compound	theory	remark	ΔE of reaction with adsorbates at infinite separation [eV]
AlH(CH₃)₂Br(ads) → AlH(CH₃)₂(ads) + Br(ads) on Al₃Sc(111) with mixed Al/Sc termination	RPBE//rev-vdW-DF2	this method puts whole depositions too far uphill	-0.11
step in which adsorbed MoO(C₂H₅)F₃ and adsorbed H react to give adsorbed MoOF₃ and adsorbed C₂H₆ on Mo(110)	optB88-vdW//rev-vdW-DF2	this method puts whole depositions too far uphill	0.04